Computed values

| Formula | Space group | System | Method | Remark | Result |
|---|---|---|---|---|---|
| marcasite-type nickel diarsenide(0 1 0) slab | - | As-terminated, with Ni beneath | DFT (r2SCAN) | - | outward displacement of the outermost As atoms relative to the slab centre 0.00 angstrom |
| Mg2HgSe3(1 0 1) slab | Cc | Mg2HgSe3-terminated, with Mg2HgSe3 beneath, from the bulk band edges | hybrid DFT (HSE06) | - | ionization energy 6.5 eV |
| huntite (CaMg3(CO3)4) | - | neutral point defect V_Ca, Ca-rich | DFT (r2SCAN) | - | E_form 10.7 eV |
| La4AsSe3 | I4/mmm | (101) surface, ending in LaSe over LaSe and LaAs | r2SCAN+rVV10 | - | E_vac − EF 2.3 eV |
| Ba4WN4Cl2(0 0 1) slab | P21/m | Ba-terminated, with Cl beneath, from the bulk band edges | r2SCAN+rVV10 | - | conduction band minimum below the vacuum level 0.3 eV |
| CuP15 | P-1 | (1-10) surface, ending in P over P, P, 2 P, P and P, from the bulk band edges | hybrid DFT (HSE06) | - | ionization energy 5.8 eV |
| zircon-type hafnium orthosilicate | - | point defect V_O | hybrid DFT (HSE06) | - | PL band width W(300 K) for electron capture by the +1 state 0.80 eV |
| AgBi2SbS6(10-11) slab | R3 | S-terminated, with Bi beneath and, on the other side, Sb-terminated, with S beneath | r2SCAN+rVV10 | - | average surface formation energy 0.43 J/m2; mean surface stress (fxx + fyy)/2 (tension positive) 0.2 N/m |
| Sr2ScTaO6 | P21/c | F on O's site, site 4e at 0.2 0.01 0.26 | r2SCAN with HSE06 band edges | further charges may be stable | ZPL energy for hole capture by the 0 charge state 4.81 eV; lattice relaxation energy for hole capture by the 0 charge state 0.98 eV; mean energy of the phonons coupled to hole capture by a centre of charge 0 83 meV; lower limit on the Huang–Rhys factor for hole capture by a center of charge 0 11.8; ΔEb (classical, nonradiative hole capture, q = 0) 3.76 eV; photoluminescence peak energy for radiative recombination of a valence-band hole with the defect in charge state 0 3.83 eV |
| BaGaSnH | P3m1 | point defect V_H, in equilibrium with the phases into which the crystal would decompose | r2SCAN with HSE06 band edges | - | energy of formation for net charge +1 with the electron chemical potential at the VBM -0.15 eV; energy of formation for net charge 0 with the electron chemical potential at the VBM 0.21 eV; energy of formation for net charge -1 with the electron chemical potential at the VBM 0.79 eV |
| BaY2Te4 | Pnma | point defect Ba_Y, site 4c at 0.06 0.25 0.39, in the growth that favours it most | r2SCAN+rVV10 with HSE06 band edges | - | formation energy for EF in the middle of the band gap 0.71 eV |
| TiFeIrAl | F-43m | point defect C_Al | r2SCAN with HSE06 band edges | - | no-phonon line energy for electron trapping by the defect in charge state +1 1.30 eV; lattice relaxation energy for electron capture by the +1 charge state 0.16 eV; average phonon energy for electron capture in charge state +1 23 meV; classical barrier for nonradiative electron capture in the +1 charge state 2.02 eV; PL band maximum ħω_max for radiative capture of a CBM electron in charge state +1 1.14 eV; PL band width W(300 K) for electron capture by the +1 state 0.22 eV |
| CaMg4Au | Pmma | (001) surface, ending in Ca over 2 Mg | DFT (r2SCAN) | - | mean in-plane tensile surface stress 0.5 N/m |
| NiRh4Al3(1 0 1) slab | P4/mmm | terminated by half a plane of Al, with 2 Rh beneath | DFT (r2SCAN) | - | outward displacement of the outermost Al atoms relative to the slab centre -0.26 angstrom |
| Ag2NiGaF7 weberite(0 1 1) slab | - | F-terminated, with 2 F, Ni2Ga (out of AgNi2Ga) and 2 F beneath, from the bulk band edges | hybrid DFT (HSE06) | - | ionization energy 7.7 eV |
| CoSn(BO3)2 | R-3 | (10-14) surface, ending in 2 O over CoSnB2O2 | r2SCAN+U | - | outward displacement of the outermost O atoms relative to the slab centre -0.02 angstrom |
| Mg0.875Cd0.125GeAs2 | I-42d | random solid solution | r2SCAN+rVV10 | - | average Cd–As bond length 2.64 angstrom; average Mg–As bond length 2.61 angstrom |
| MAB phase manganese aluminium boride(0 0 1) slab | - | terminated by 2 Mn, with AlB2 beneath | DFT (r2SCAN) | - | E_vac − EF 3.8 eV |
| HgCdTeSe | R3m | point defect F_Se, in the growth that favours it most | r2SCAN+rVV10 with HSE06 band edges | - | energy of formation for net charge +1 with the electron chemical potential at the VBM 0.94 eV; energy of formation for net charge -1 with the electron chemical potential at the VBM 1.50 eV |
| rutile germanium oxide | P42/mnm | nearest-neighbor N_O–Ga_Ge pair | hybrid DFT (HSE06) | Ga_Ge–N_O(+4) may not be converged | total magnetic moment in charge state +4 0 Bohr magnetons |
| Ca2RhZn3(0001) slab | R-3m | terminated by half a plane of Rh, with Ca beneath | DFT (r2SCAN) | - | mean in-plane tensile surface stress 0.1 N/m |
| pyrite-type silicon diphosphide | - | neutral point defect V_Si, Si-rich | DFT (r2SCAN) | ends as P on Si's site beside a vacancy of P | E_form 2.6 eV |
| diamond cubic Si | Fd-3m | Te on Si's site next to a vacancy of Si | DFT (r2SCAN) | at or just beyond a band edge in HSE06 | (2+/+) charge transition level above the VBM -0.13 eV |
| Pt3B2(0001) slab | R-3c | B-terminated, with 3 Pt beneath | DFT (r2SCAN) | - | outward displacement of the outermost B atoms relative to the slab centre -0.47 angstrom |